AuCuCoSn in P3m1, at 10 GPa by vdW-DF3-opt1 => N(E) within ~0.2 eV of EF 0.594 states/eV per atom, ⟨vF⟩ 3.736 10⁵ m/s